- HfCoPt2 (I4/mmm), (1 0 0)-oriented surface, 7.8 Å film: r2SCAN WF 4.38 eV
- ScPo (P63/mmc), (11-20) surface, 6.0 Å film: LDA electronic density of states near the Fermi level (within about 0.2 eV) 0.805 states/eV per atom
- IrAu2Zn5 (I4/mmm), (1 0 0)-oriented surface, 4.0 Å film: r2SCAN calculated VBM–CBM gap 0.00 eV
- LaPtBi (P63mc): r2SCAN electronic density of states near the Fermi level (within about 0.4 eV) 0.299 states/eV per atom
- CaAuSb, (10-10) film, about 8 Å thick, with Hg for the outermost Au: r2SCAN WF 4.56 eV
- BaDy2NiO5 (Immm), (1 0 0)-oriented surface, 7.5 Å film: MACE-MPA-0 (machine-learned potential) surface energy 1.23 J/m²
- gray tin (Sn), substitutional selenium impurity (Se(Sn)), 1 in 32: HSE06 (remark: doubtful: the average over energy may be far from the value at the Fermi level itself, and can even change the other way) electronic density of states near the Fermi level (within about 0.4 eV) 0.145 states/eV per atom
- Zr5Fe4Co (P4/mmm), (1 0 1)-oriented surface, 9.2 Å film: PBEsol surface energy 2.56 J/m²
- Zr2NiAsP (P6_3/mmc), (11-20)-oriented surface, 3.8 Å film: r2SCAN average nearest-neighbor distance 2.474 Å, slab thickness between the outermost nuclei 2.348 Å, closest atom–atom distance 2.323 Å
- MgTiNi2Sb2 (I-42d), Te substituting for Sb, 12.5% Te: r2SCAN unit-cell parameter a 5.959 Å, c 11.94 Å, mean distance between the dopant and its 10 nearest neighbours 2.839 Å, relative variation of the volume per atom 0.270 %
- Cs2TaI6 (Fm-3m), (1 1 1)-oriented surface, 19.7 Å film: optPBE-vdW calculated VBM–CBM gap 0.00 eV
- Fe4Pt (I4/m): r2SCAN unit-cell parameter a 6.595 Å, c 2.906 Å